Within PET-OMAD-S (machine-learned potential), the (010) surface of Pt2GeSi (P21/m) (3.7 Å film) is found to have a specific surface energy of 1.16 J m-2.

ZrVWC2 (R3m) was studied in SevenNet-l3i5 (machine-learned potential), where its G_Hill equals 94.47 GPa, its Young's modulus (Voigt–Reuss–Hill average) equals 247.9 GPa, its C11 equals 336.0 GPa, its C12 equals 120.3 GPa, its C13 equals 184.1 GPa and its C33 equals 339.9 GPa.

Within PBE, the NbTaP2(010) surface (Imm2) (6.7 Å thick film) is found to have a mean nearest-neighbour distance of 2.460 Å, a slab thickness between the outermost nuclei of 5.282 Å and a closest atom–atom distance of 2.396 Å.

Within PBE, the neutral point defect Ti_Mo in MoNbTi2N4 (P3m1) (32 atoms per supercell) is found to have a density of states within about 0.4 eV of the Fermi energy of 0.519 states/eV per atom.

Within r2SCAN, the point defect Mn_Ti in ilmenite FeTiO3 (R-3) (25% Mn doping) is found to have a density of states within about 0.4 eV of the Fermi energy of 0.300 states/eV per atom, a DOS spin polarization near EF of -82.25 %, a total spin magnetic moment of the cell of 19 μB and a largest local magnetic moment (spin contribution) of 3.768 μB.

The point defect Pb_Mo in Al6MoTi (C2/m) (1 in every 6 substituted) was studied in r2SCAN, where its substitution energy E_sub equals 4.82 eV.

AlGaZn3N4 (Cc) was studied in PBEsol, where its volume per atom equals 14.1 A^3/atom.

Within PBE, the D023-Ga3Zr(100) surface (4.0 Å thick film) (remark: doubtful) is found to have a density of states within about 0.2 eV of the Fermi energy of 0.556 states/eV per atom.